{"compound": "Cs2TaSeCl5", "space_group": "I4mm", "method": "r2SCAN+rVV10", "average volume per atom [Å³ per atom]": 30}